{"compound": "H₄NiO₂Br₂", "space_group": "C2/m", "method": "DFT (PBEsol)", "mean bond length between the Ni site and its 2 nearest neighbours [Å]": 1.994}
{"compound": "PdNiZr₄P₂", "space_group": "Pm", "method": "DFT (r2SCAN)", "mean bond length between the Ni site and its 2 nearest neighbours [Å]": 2.325}